Calculations on Ti2Re in P-3m1, no. 164 with rev-vdW-DF2 yield a density of states N(E) averaged over approximately EF ± 0.2 eV of 1.073 states/eV per atom and a Fermi velocity averaged over the Fermi surface of 2.922 10⁵ m/s.
With SCAN+rVV10, we obtain for Ta3Se2 in I4/mmm, no. 139 a density of states N(E) averaged over approximately EF ± 0.2 eV of 0.372 states/eV per atom.
Calculations on Ti2Co2Cu in Immm, no. 71 (in the Ti2Co2Al lattice) with r²SCAN+rVV10 yield a density of states N(E) averaged over approximately EF ± 0.2 eV of 1.023 states/eV per atom.
Calculations on GaAl3N3As in P3m1, no. 156 (biaxially strained by -2.4% in the (0001) plane, cell otherwise fixed) with HSE06 hybrid DFT yield a density of states N(E) averaged over approximately EF ± 0.2 eV of 0.081 states/eV per atom and an avg. in-plane stress (+ = tension) of -9.163 GPa.
Calculations on Mg2LuAg in F-43m, no. 216 (in the Mg2LaAg lattice) with HSE06 hybrid DFT yield a density of states N(E) averaged over approximately EF ± 0.2 eV of 0.539 states/eV per atom and a Fermi velocity averaged over the Fermi surface of 6.820 10⁵ m/s.
Calculations on Nb3Si5As in C2, no. 5 (in the Nb3Ge5As lattice) with DFT-LDA yield a density of states N(E) averaged over approximately EF ± 0.2 eV of 0.338 states/eV per atom.
Calculations on TaMo4VC3 in P3m1, no. 156 with DFT (PBEsol) yield a density of states N(E) averaged over approximately EF ± 0.2 eV of 0.397 states/eV per atom, a Voigt–Reuss–Hill shear modulus of 155.1 GPa, an isotropic Young's modulus in the Voigt–Reuss–Hill (VRH) scheme of 391.4 GPa, a C11 of 511.2 GPa, a C12 of 134.6 GPa and a C13 of 173.4 GPa.
With HSE06 hybrid DFT, we obtain for Ru2RhAl3 in Cmmm, no. 65 a density of states N(E) averaged over approximately EF ± 0.2 eV of 0.292 states/eV per atom.
Calculations on Mo3Ru in Immm, no. 71 with DFT (PBEsol) yield a density of states N(E) averaged over approximately EF ± 0.2 eV of 0.935 states/eV per atom, a Fermi velocity averaged over the Fermi surface of 4.189 10⁵ m/s, a Drude ħω_p (rms average over x, y and z) of 6.230 eV and a mean ρ0 × λ over crystal directions of 6.742 10⁻¹⁶ Ω m².
With DFT-LDA, we obtain for Pt5InP in P4/mmm, no. 123 a density of states N(E) averaged over approximately EF ± 0.2 eV of 0.173 states/eV per atom.
With DFT-LDA, we obtain for CaYGe2 in Amm2 a density of states N(E) averaged over approximately EF ± 0.2 eV of 0.580 states/eV per atom and a Fermi velocity averaged over the Fermi surface of 3.599 10⁵ m/s.
Calculations on SrAgIn2 in R3m, no. 160 with r2SCAN meta-GGA yield a density of states N(E) averaged over approximately EF ± 0.2 eV of 0.370 states/eV per atom, a Fermi velocity averaged over the Fermi surface of 7.616 10⁵ m/s, a Drude ħω_p (rms average over x, y and z) of 4.886 eV, a Drude plasma frequency for light polarized in the basal plane of 5.253 eV, an unscreened plasma frequency along c of 4.051 eV and a mean ρ0 × λ over crystal directions of 18.48 10⁻¹⁶ Ω m².
With AM05, we obtain for MoTiSiGe3 in C2, no. 5 ((010) biaxial strain, ε = -2.25%) a density of states N(E) averaged over approximately EF ± 0.2 eV of 0.425 states/eV per atom, a strain energy of 19.38 meV/atom and an avg. in-plane stress (+ = tension) of -9.607 GPa.
With HSE06 hybrid DFT, we obtain for FeRh2In in P4/mmm (-3% uniaxial strain along [100]) a density of states N(E) averaged over approximately EF ± 0.2 eV of 0.187 states/eV per atom, a spin polarization around the Fermi energy of 42.37 %, a largest local spin magnetic moment μ_spin of 3.739 Bohr magnetons, a strain energy of 9.618 meV/atom and a uniaxial stress (+ tensile, − compressive) of -6.804 GPa.
With AM05, we obtain for Nb2Cr3Mo in R-3m a density of states N(E) averaged over approximately EF ± 0.2 eV of 1.209 states/eV per atom.
Calculations on Mg2RuGa3 in R-3m, no. 166 with HSE06 hybrid DFT yield a density of states N(E) averaged over approximately EF ± 0.2 eV of 0.280 states/eV per atom, a Voigt–Reuss–Hill shear modulus of 63.63 GPa, an isotropic Young's modulus in the Voigt–Reuss–Hill (VRH) scheme of 158.2 GPa, a C11 of 160.1 GPa, a C12 of 56.02 GPa and a C13 of 66.35 GPa.
With vdW-DF3-opt2, we obtain for MgIrGa in I4mm, no. 107 ((001) biaxial strain, ε = -1%) a density of states N(E) averaged over approximately EF ± 0.2 eV of 0.382 states/eV per atom, a Fermi velocity averaged over the Fermi surface of 3.467 10⁵ m/s, a strain energy of 1.884 meV/atom and an avg. in-plane stress (+ = tension) of -1.938 GPa.
Calculations on PdIn2 in P4/mmm, no. 123 with HSE06 hybrid DFT yield a density of states N(E) averaged over approximately EF ± 0.2 eV of 0.329 states/eV per atom and a Fermi velocity averaged over the Fermi surface of 11.21 10⁵ m/s.
With r2SCAN meta-GGA, we obtain for Co2Sn3 in P-3m1, no. 164 (in the Co2In3 lattice) a density of states N(E) averaged over approximately EF ± 0.2 eV of 0.475 states/eV per atom.
Calculations on TaSb2 in I4/mmm (on the lattice of HfSb2) with DFT (PBEsol) yield a density of states N(E) averaged over approximately EF ± 0.2 eV of 0.542 states/eV per atom, a Drude ħω_p (rms average over x, y and z) of 6.519 eV, a Drude plasma frequency for light polarized in the basal plane of 6.487 eV, an unscreened plasma frequency along c of 6.584 eV, a mean ρ0 × λ over crystal directions of 10.19 10⁻¹⁶ Ω m² and a product of resistivity and electron mean free path in the ab plane of 10.23 10⁻¹⁶ Ω m².
With HSE06 hybrid DFT, we obtain for GeSeTe in C2/m a density of states N(E) averaged over approximately EF ± 0.2 eV of 0.286 states/eV per atom.
Calculations on BaAgGe3 in I4mm, no. 107 with DFT (PBEsol) yield a density of states N(E) averaged over approximately EF ± 0.2 eV of 0.239 states/eV per atom.
Calculations on YAu3P in P4mm with r2SCAN meta-GGA yield a density of states N(E) averaged over approximately EF ± 0.2 eV of 0.304 states/eV per atom, a Drude ħω_p (rms average over x, y and z) of 4.627 eV, a Drude plasma frequency for light polarized in the basal plane of 4.351 eV, an unscreened plasma frequency along c of 5.133 eV, a mean ρ0 × λ over crystal directions of 18.73 10⁻¹⁶ Ω m² and a product of resistivity and electron mean free path in the ab plane of 19.63 10⁻¹⁶ Ω m².
Calculations on NbWV4 in F-43m with r2SCAN meta-GGA yield a density of states N(E) averaged over approximately EF ± 0.2 eV of 0.412 states/eV per atom.